At the LDA on r²SCAN+rVV10 geometries level, a Pca2_1 ZrO2 (001) slab in vacuum (6 cation layers) (polar axis c, with 2 H2O taken up on each face per 27 Å² cell, faces named by its polarization as cut) (remark: not checked against measurements) shows an energy of the uncleaved crystal above the bulk monoclinic phase (space group P21/c) of 40.1 meV per cation.
According to HSE06 on r²SCAN+rVV10 geometries, a Pca2_1 HfO2 (001) slab in vacuum (6 cation layers) (polar axis c, with 1 × (O replaced by 2 F) on each face per 26 Å² cell, faces named by its polarization as cut) (remark: not checked against measurements) has an energy of the uncleaved crystal above the bulk monoclinic phase (space group P21/c) of 72.4 meV per cation.
According to LDA on r²SCAN+rVV10 geometries, a free-standing (100) film of 10 cation layers cut from tetragonal (P42/nmc) Hf0.5Zr0.5O2 (indexed on a 3.6 × 3.6 × 5.2 Å cell, Hf and Zr in alternate planes, bare) (remark: not checked against measurements) has an energy of the uncleaved crystal above the bulk monoclinic phase (space group P21/c) of 84.5 meV per cation.